First-principles data

diamond (C), Cᵢ–Mg_C pair, in its lowest form at each charge
functional: HSE06
relaxation volume (charge -2, Fermi level at the valence band top): 19.5 Å³
relaxation volume (charge -2, Fermi level at the conduction band bottom): 17.8 Å³
slope of the formation energy with tensile biaxial strain in the (001) plane (charge -2, Fermi level at the valence band top, minimum over orientations): -1243 meV/%
slope of the formation energy with tensile biaxial strain in the (001) plane (charge -2, Fermi level at the valence band top, maximum over orientations): -537 meV/%
slope of the formation energy with tensile strain under uniaxial stress along [110] (charge -2, Fermi level at the valence band top, minimum over orientations): -671 meV/%
slope of the formation energy with tensile strain under uniaxial stress along [110] (charge -2, Fermi level at the valence band top, maximum over orientations): -214 meV/%

Q³ α-cristobalite SiO₂(101) surface (4.9 SiOH nm⁻²), band of the umbrella of CH3 bonded to Hf (one mode per cell) at the reacting site after the step O-H* + Hf(MeCp)2Me(OMe) → O-Hf(MeCp)2Me* + MeOH, 1.6 nm² cell
functional: r2SCAN+rVV10
remark: such values missed their lab check in r2SCAN+rVV10; the product may have lower forms
harmonic wavenumber: 1145 cm-1
harmonic wavenumber with D in place of H: 886 cm-1

amorphous InGaZnO4 (cooled at 3 K/ps), O atom (neighbours Ga at 1.89 Å (which has 5 O), Zn at 2.05 Å (4 O), Zn at 2.10 Å (5 O), In at 2.19 Å (4 O)), defect-free, quenched sample 7, 1 eV broadening, energy scale calibrated to ZnO's measured peak
functional: r2SCAN with a full core hole
remark: not checked against measurements; a learned potential made the glass
peak cross-section of the O K-edge absorption (1st of 2 peaks): 1.19 Mb
peak cross-section of the O K-edge absorption (2nd of 2 peaks): 0.53 Mb

first-order saddle point on the gas-phase protolysis pathway from HfI₄ + CH₃SH to Hf(CH₃S)I₃ + HI, singlet path
functional: ωB97X-D3(BJ)
magnitude of the imaginary frequency: 433 cm-1
Hf-C distance (additional bond between the two reactants): 2.80 Å
Hf-C Mayer bond order (additional bond between the two reactants): 0.18
total Hirshfeld charge on the first reactant's atoms: -0.03 e

CH₄ on Ge(110) terminated by one H atom per surface Ge atom, coverage 0.74 per nm², intact
functional: RPBE-D3//r2SCAN+rVV10
remark: not checked against measurements
adsorption energy (negative if bound): -0.11 eV

monoclinic HfO2 [P21/c], Lu on Hf's site next to Ti on Hf's site, charge 0, spin 1/2, about C1 symmetry, nucleus: Ti with 7 O at 1.82 to 2.24 Å, part of the defect, 2.08 Å from the atom with the most spin
functional: DD-PBE0 on HSE06 geometries
net spin on the atom (in its Voronoi cell): -0.034 electrons

amorphous In-Ga-Zn oxide (In:Ga:Zn = 2:3:1), H atom (of a hydroxyl; nearest O at 0.984 and 1.94 Å; its O has In at 2.23 Å (which has 6 O), In at 2.26 Å (5 O), In at 2.40 Å (6 O)) at interstitial H (charge +1; as a hydroxyl; nearest metals Ga at 2.5 Å, In at 2.6 Å, In at 2.6 Å, In at 2.8 Å and Zn at 3.2 Å)
functional: HSE06 on r2SCAN geometries
remark: such values missed their lab check, which had only other elements; a learned potential made the glass; includes a lasting rearrangement of the glass
quadrupole coupling C_Q of ²H: 0.242 MHz
field-gradient asymmetry η: 0.06

pristine Ta(110), ordered monolayer of the phosphonic acid C11H23O3P (R-PO(OH)2 → RPO3H* + ½ H2, R = undec-10-enyl), 5.21 molecules per nm², 2 per cell
functional: r2SCAN+rVV10 on rev-vdW-DF2 geometries
remark: not checked against measurements
reaction energy per molecule (from the uncoated surface and the gas, negative if favourable): -3.89 eV
work function of the uncoated surface: 5.00 eV

ZrB₂ [P6/mmm, #191], Be diffusing interstitially
functional: RPBE on r2SCAN geometries
remark: not checked against measurements; may not be converged with the cell's size
solution energy at the highest saddle (against bulk Be): 7.01 eV

amorphous oxide of Ga and Zn in the atomic ratio 1:5, Zn atom (bonded to 3 O at 1.88 to 1.90 Å), defect-free, quenched sample 4
functional: HSE06 on r2SCAN geometries
remark: such values missed their lab check; a learned potential made the glass
quadrupole coupling C_Q of ⁶⁷Zn: 57.2 MHz

splitting of surface-bound SiH₃Cl into adsorbed SiH₃ and one chlorine adatom on the silicon-terminated (112) face of tetragonal MoSi₂ precovered with 16.9 fluorine atoms per square nanometer, 1.24 nm² cell
functional: rev-vdW-DF2
remark: not checked against measurements; the surface itself rearranges; the layer rearranges into a higher form than its reference, and a lower one may exist; the layer has a lower arrangement that the search missed; may include a further rebuilding of the surface
reaction energy (each species adsorbed separately): 1.35 eV

the gas-phase dissociative ionization e⁻ + Nb(CF3)Cl4 → Nb(CF3)Cl3⁺ (rearranged) + Cl + 2 e⁻
functional: ωB97M-V//ωB97X-D3(BJ)
remark: not checked against measurements
thermochemical threshold energy at 0 K: 11.18 eV

hexagonal 4H-SiC(0001) with one OH per top-layer Si, ordered monolayer of the aminosilane C15H35NOSi (O-H* + R-SiMe2(NMe2) → O-SiMe2R* + HNMe2, R = 11-hydroxyundecyl)
functional: optB88-vdW on rev-vdW-DF2 geometries
remark: not checked against measurements; on the hexagonally stacked one of this polytype's two terraces; a small difference, which magnifies errors
reaction energy per added molecule (on going from 2.44 to 3.05 per nm², negative if favourable): -1.5 eV

substrate-free ZrO₂ film with a thickness of 6 cation layers, cut parallel to the (010) plane of the polar Pca21 crystal, polar axis c, 2×1 cell, bare, doped with 1 Ti for Zr per 54 Å² cell, dopants in the outermost cation layer
functional: r2SCAN+rVV10
remark: not checked against measurements; the k-mesh can miss a band edge
ionisation energy (face near the dopants): 7.86 eV
ionisation energy (far face): 7.99 eV
electron affinity (face near the dopants): 3.98 eV
electron affinity (far face): 4.11 eV
calculated band gap (counting any surface states): 3.88 eV

gas-phase reaction Rh(Me-amd)(CO)₂ + PH₃ → RhH(Me-amd)(PH₂)(CO)₂, Me-amd: N,N'-dimethylacetamidinate
functional: r2SCAN-D4//ωB97X-D3(BJ)
remark: the same calculation in ωB97M-V missed its lab check on transition metals' reaction enthalpies
reaction enthalpy at 298 K: 0.5 kJ/mol

bare Ru(0001) surface, band of the Ru-O stretch of O bonded to Mo and Ru (one mode per cell) at the reacting site after the step MoO2Cl* → MoO2* + Cl* (earlier: MoO2Cl2 dissociates at its bond to Cl), 1.0 nm² cell
functional: PBEsol
remark: such values missed their lab check in r2SCAN+rVV10; the product may have lower forms
harmonic wavenumber: 399 cm-1